Computed values

compound, system, theory, remark, result
bare W(110) versus amorphous Si3N4 with 4.3 NH2 and 4.3 NH per nm², "initial uptake of Si2Cl6 after the inhibitor (dimethylamino)trimethylsilane (100 Pa; a full layer wherever it stays), precursor at 10 Pa", transition-state theory on r2SCAN+rVV10 (no better than guessing on published processes), "this method missed its lab check on sticking probabilities; first steps on ideal surfaces, not a film's selectivity; one patch of a glass that a learned potential made; the slab has a lower form; this approach missed its lab check on selectivity; uptake on W(110) is rough", log10 of the uptake rate on W(110) over that on Si3N4 (250 °C) -9.0; log10 of the uptake rate on W(110) over that on Si3N4 (400 °C) -6.6; log10 of the uptake rate on W(110) over that on Si3N4 (550 °C) -5.1
rutile TiO2 supercell (16 formula units) containing 1 oxygen vacancy and 2 La substituting for Ti, "lowest-energy config. found, stress = 0, SG P1, ideal rutile axes, a ≤ b", LDA, the same calculation in PBEsol on the r2SCAN+rVV10 structure missed its lab check; the rutile cell is partly reconstructed; the rutile cell can't hold a distortion that may lower it, optical permittivity along a 6.23; optical permittivity along b 6.22; optical permittivity along c 7.06
Mg/Si co-doped rocksalt AlN with 25% Mg and 25% Si on the cation sites, "stress-free, Al24Mg12Si12N48 SQS supercell, one configuration", r2SCAN+rVV10, the same calculation in HSE06 missed its lab check, calculated band gap (counting any defect levels) 4.27 eV
pre-reaction complex of the gas-phase oxidative addition CuI + SiH2Cl2 → CuH(SiHCl2)I, spin singlet, ωB97M-V//ωB97X-D3(BJ), not checked against measurements, enthalpy at 298 K relative to the separated reactants -71.8 kJ/mol